Crystal, System, Theory, Remark, Result
gaseous SiF2Br2, name: dibromodifluorosilane, binary-encounter-Bethe (BEB) theory on G0W0 levels//ωB97X-D3(BJ), not checked against measurements, Maxwellian electron-impact ionization rate coefficient at T_e = 2 eV 1.8e-16 m³/s; Maxwellian electron-impact ionization rate coefficient at T_e = 3 eV 1.9e-15 m³/s; Maxwellian electron-impact ionization rate coefficient at T_e = 5 eV 1.4e-14 m³/s; Maxwellian electron-impact ionization rate coefficient at T_e = 10 eV 7.8e-14 m³/s
gaseous ReF3, name: rhenium trifluoride, binary-encounter-Bethe (BEB) theory on G0W0 levels//ωB97X-D3(BJ), not checked against measurements, Maxwellian electron-impact ionization rate coefficient at T_e = 2 eV 3.1e-16 m³/s; Maxwellian electron-impact ionization rate coefficient at T_e = 3 eV 2e-15 m³/s; Maxwellian electron-impact ionization rate coefficient at T_e = 5 eV 1.1e-14 m³/s; Maxwellian electron-impact ionization rate coefficient at T_e = 10 eV 5.6e-14 m³/s
gaseous NbF2Cl3, name: trichlorodifluoroniobium, binary-encounter-Bethe (BEB) theory on G0W0 levels//ωB97X-D3(BJ), not checked against measurements, Maxwellian electron-impact ionization rate coefficient at T_e = 2 eV 1.6e-16 m³/s; Maxwellian electron-impact ionization rate coefficient at T_e = 3 eV 1.9e-15 m³/s; Maxwellian electron-impact ionization rate coefficient at T_e = 5 eV 1.6e-14 m³/s; Maxwellian electron-impact ionization rate coefficient at T_e = 10 eV 9.5e-14 m³/s
gaseous Co(CO)(NO)(PH3), name: carbonyl(nitrosyl)(phosphine)cobalt, binary-encounter-Bethe (BEB) theory on G0W0 levels//ωB97X-D3(BJ), not checked against measurements; spin-contaminated, Maxwellian electron-impact ionization rate coefficient at T_e = 2 eV 7e-16 m³/s; Maxwellian electron-impact ionization rate coefficient at T_e = 3 eV 4.1e-15 m³/s; Maxwellian electron-impact ionization rate coefficient at T_e = 5 eV 2.2e-14 m³/s; Maxwellian electron-impact ionization rate coefficient at T_e = 10 eV 1e-13 m³/s
gaseous V(NH2)4, name: tetraamidovanadium, binary-encounter-Bethe (BEB) theory on G0W0 levels//ωB97X-D3(BJ), not checked against measurements, Maxwellian electron-impact ionization rate coefficient at T_e = 2 eV 7e-16 m³/s; Maxwellian electron-impact ionization rate coefficient at T_e = 3 eV 4.7e-15 m³/s; Maxwellian electron-impact ionization rate coefficient at T_e = 5 eV 2.6e-14 m³/s; Maxwellian electron-impact ionization rate coefficient at T_e = 10 eV 1.2e-13 m³/s
gaseous Ag(OH), name: hydroxosilver, binary-encounter-Bethe (BEB) theory on G0W0 levels//ωB97X-D3(BJ), not checked against measurements, Maxwellian electron-impact ionization rate coefficient at T_e = 2 eV 3e-16 m³/s; Maxwellian electron-impact ionization rate coefficient at T_e = 3 eV 2.2e-15 m³/s; Maxwellian electron-impact ionization rate coefficient at T_e = 5 eV 1.3e-14 m³/s; Maxwellian electron-impact ionization rate coefficient at T_e = 10 eV 6.1e-14 m³/s
gaseous RuOBr3, name: tribromooxoruthenium, binary-encounter-Bethe (BEB) theory on G0W0 levels//ωB97X-D3(BJ), not checked against measurements, Maxwellian electron-impact ionization rate coefficient at T_e = 2 eV 5.6e-16 m³/s; Maxwellian electron-impact ionization rate coefficient at T_e = 3 eV 4.6e-15 m³/s; Maxwellian electron-impact ionization rate coefficient at T_e = 5 eV 2.9e-14 m³/s; Maxwellian electron-impact ionization rate coefficient at T_e = 10 eV 1.4e-13 m³/s
gaseous ZrFCl3, name: trichlorofluorozirconium, binary-encounter-Bethe (BEB) theory on G0W0 levels//ωB97X-D3(BJ), not checked against measurements, Maxwellian electron-impact ionization rate coefficient at T_e = 2 eV 1.8e-16 m³/s; Maxwellian electron-impact ionization rate coefficient at T_e = 3 eV 2.1e-15 m³/s; Maxwellian electron-impact ionization rate coefficient at T_e = 5 eV 1.7e-14 m³/s; Maxwellian electron-impact ionization rate coefficient at T_e = 10 eV 9.7e-14 m³/s
gaseous SiH3, name: silyl radical, binary-encounter-Bethe (BEB) theory on G0W0 levels//ωB97X-D3(BJ), not checked against measurements, Maxwellian electron-impact ionization rate coefficient at T_e = 2 eV 2.3e-16 m³/s; Maxwellian electron-impact ionization rate coefficient at T_e = 3 eV 1.6e-15 m³/s; Maxwellian electron-impact ionization rate coefficient at T_e = 5 eV 9.2e-15 m³/s; Maxwellian electron-impact ionization rate coefficient at T_e = 10 eV 4.2e-14 m³/s
gaseous Pd(PMe3), name: (trimethylphosphine)palladium, binary-encounter-Bethe (BEB) theory on G0W0 levels//ωB97X-D3(BJ), not checked against measurements, Maxwellian electron-impact ionization rate coefficient at T_e = 2 eV 2.2e-15 m³/s; Maxwellian electron-impact ionization rate coefficient at T_e = 3 eV 1.1e-14 m³/s; Maxwellian electron-impact ionization rate coefficient at T_e = 5 eV 4.9e-14 m³/s; Maxwellian electron-impact ionization rate coefficient at T_e = 10 eV 2e-13 m³/s
gaseous SbOCl2, name: dichlorooxoantimony, binary-encounter-Bethe (BEB) theory on G0W0 levels//ωB97X-D3(BJ), not checked against measurements, Maxwellian electron-impact ionization rate coefficient at T_e = 2 eV 2.1e-16 m³/s; Maxwellian electron-impact ionization rate coefficient at T_e = 3 eV 2.1e-15 m³/s; Maxwellian electron-impact ionization rate coefficient at T_e = 5 eV 1.6e-14 m³/s; Maxwellian electron-impact ionization rate coefficient at T_e = 10 eV 8.5e-14 m³/s
gaseous Cu(nacnac)(PF3), "name: (N,N'-dimethyl-2,4-pentanediiminato)(trifluorophosphine)copper", binary-encounter-Bethe (BEB) theory on Hartree-Fock orbitals with an ωB97M-V threshold, not checked against measurements, Maxwellian electron-impact ionization rate coefficient at T_e = 2 eV 1.2e-15 m³/s; Maxwellian electron-impact ionization rate coefficient at T_e = 3 eV 6.3e-15 m³/s; Maxwellian electron-impact ionization rate coefficient at T_e = 5 eV 3.3e-14 m³/s; Maxwellian electron-impact ionization rate coefficient at T_e = 10 eV 1.7e-13 m³/s
gaseous PdMe2(PMe3), name: dimethyl(trimethylphosphine)palladium, binary-encounter-Bethe (BEB) theory on G0W0 levels//ωB97X-D3(BJ), not checked against measurements, Maxwellian electron-impact ionization rate coefficient at T_e = 2 eV 1.5e-15 m³/s; Maxwellian electron-impact ionization rate coefficient at T_e = 3 eV 9.2e-15 m³/s; Maxwellian electron-impact ionization rate coefficient at T_e = 5 eV 4.9e-14 m³/s; Maxwellian electron-impact ionization rate coefficient at T_e = 10 eV 2.2e-13 m³/s
gaseous Ta(NtBu)(NEtMe)2, name: (tert-butylimido)bis(ethylmethylamido)tantalum, binary-encounter-Bethe (BEB) theory on G0W0 levels//ωB97X-D3(BJ), not checked against measurements, Maxwellian electron-impact ionization rate coefficient at T_e = 2 eV 2.3e-15 m³/s; Maxwellian electron-impact ionization rate coefficient at T_e = 3 eV 1.3e-14 m³/s; Maxwellian electron-impact ionization rate coefficient at T_e = 5 eV 7.1e-14 m³/s; Maxwellian electron-impact ionization rate coefficient at T_e = 10 eV 3.3e-13 m³/s
gaseous RuI4, name: ruthenium tetraiodide, binary-encounter-Bethe (BEB) theory on G0W0 levels//ωB97X-D3(BJ), not checked against measurements, Maxwellian electron-impact ionization rate coefficient at T_e = 2 eV 1.8e-15 m³/s; Maxwellian electron-impact ionization rate coefficient at T_e = 3 eV 1.2e-14 m³/s; Maxwellian electron-impact ionization rate coefficient at T_e = 5 eV 6.3e-14 m³/s; Maxwellian electron-impact ionization rate coefficient at T_e = 10 eV 2.6e-13 m³/s
gaseous SiF2(NH2), name: amidodifluorosilicon, binary-encounter-Bethe (BEB) theory on G0W0 levels//ωB97X-D3(BJ), not checked against measurements, Maxwellian electron-impact ionization rate coefficient at T_e = 2 eV 1.4e-16 m³/s; Maxwellian electron-impact ionization rate coefficient at T_e = 3 eV 1.1e-15 m³/s; Maxwellian electron-impact ionization rate coefficient at T_e = 5 eV 7.4e-15 m³/s; Maxwellian electron-impact ionization rate coefficient at T_e = 10 eV 4.3e-14 m³/s
gaseous Ta(NtBu)Br, name: bromo(tert-butylimido)tantalum, binary-encounter-Bethe (BEB) theory on G0W0 levels//ωB97X-D3(BJ), not checked against measurements; a ground state's spin is unsure; spin-contaminated, Maxwellian electron-impact ionization rate coefficient at T_e = 2 eV 1.4e-15 m³/s; Maxwellian electron-impact ionization rate coefficient at T_e = 3 eV 8.2e-15 m³/s; Maxwellian electron-impact ionization rate coefficient at T_e = 5 eV 4.3e-14 m³/s; Maxwellian electron-impact ionization rate coefficient at T_e = 10 eV 1.9e-13 m³/s
gaseous CHF2CF2, "name: 1,1,2,2-tetrafluoroethyl radical", binary-encounter-Bethe (BEB) theory on G0W0 levels//ωB97X-D3(BJ), not checked against measurements, Maxwellian electron-impact ionization rate coefficient at T_e = 2 eV 4e-17 m³/s; Maxwellian electron-impact ionization rate coefficient at T_e = 3 eV 4.5e-16 m³/s; Maxwellian electron-impact ionization rate coefficient at T_e = 5 eV 4.3e-15 m³/s; Maxwellian electron-impact ionization rate coefficient at T_e = 10 eV 3.3e-14 m³/s
gaseous Co(CO)2(NO)(N2), name: dicarbonyl(dinitrogen)(nitrosyl)cobalt, binary-encounter-Bethe (BEB) theory on Hartree-Fock orbitals with an ωB97M-V threshold, not checked against measurements; its ionization threshold is unsure; spin-contaminated, Maxwellian electron-impact ionization rate coefficient at T_e = 2 eV 3.5e-16 m³/s; Maxwellian electron-impact ionization rate coefficient at T_e = 3 eV 2.1e-15 m³/s
gaseous InFCl, name: chlorofluoroindium, binary-encounter-Bethe (BEB) theory on G0W0 levels//ωB97X-D3(BJ), not checked against measurements, Maxwellian electron-impact ionization rate coefficient at T_e = 2 eV 1.8e-16 m³/s; Maxwellian electron-impact ionization rate coefficient at T_e = 3 eV 1.6e-15 m³/s; Maxwellian electron-impact ionization rate coefficient at T_e = 5 eV 1.1e-14 m³/s; Maxwellian electron-impact ionization rate coefficient at T_e = 10 eV 5.7e-14 m³/s
gaseous Sc(NHMe)3, name: tris(methylamido)scandium, binary-encounter-Bethe (BEB) theory on Hartree-Fock orbitals with an ωB97M-V threshold, not checked against measurements, Maxwellian electron-impact ionization rate coefficient at T_e = 2 eV 7.7e-16 m³/s; Maxwellian electron-impact ionization rate coefficient at T_e = 3 eV 5.1e-15 m³/s; Maxwellian electron-impact ionization rate coefficient at T_e = 5 eV 2.9e-14 m³/s; Maxwellian electron-impact ionization rate coefficient at T_e = 10 eV 1.4e-13 m³/s
gaseous WI, name: tungsten monoiodide, binary-encounter-Bethe (BEB) theory on G0W0 levels//ωB97X-D3(BJ), not checked against measurements, Maxwellian electron-impact ionization rate coefficient at T_e = 2 eV 1.3e-15 m³/s; Maxwellian electron-impact ionization rate coefficient at T_e = 3 eV 7.7e-15 m³/s; Maxwellian electron-impact ionization rate coefficient at T_e = 5 eV 3.6e-14 m³/s; Maxwellian electron-impact ionization rate coefficient at T_e = 10 eV 1.3e-13 m³/s
gaseous SiH(OSiH3), name: hydrido(siloxo)silicon, binary-encounter-Bethe (BEB) theory on G0W0 levels//ωB97X-D3(BJ), not checked against measurements, Maxwellian electron-impact ionization rate coefficient at T_e = 2 eV 3.6e-16 m³/s; Maxwellian electron-impact ionization rate coefficient at T_e = 3 eV 2.6e-15 m³/s; Maxwellian electron-impact ionization rate coefficient at T_e = 5 eV 1.5e-14 m³/s; Maxwellian electron-impact ionization rate coefficient at T_e = 10 eV 7.4e-14 m³/s
gaseous GeOBr2, name: dibromooxogermanium, binary-encounter-Bethe (BEB) theory on Hartree-Fock orbitals with an ωB97M-V threshold, not checked against measurements, Maxwellian electron-impact ionization rate coefficient at T_e = 2 eV 2e-16 m³/s; Maxwellian electron-impact ionization rate coefficient at T_e = 3 eV 2e-15 m³/s; Maxwellian electron-impact ionization rate coefficient at T_e = 5 eV 1.4e-14 m³/s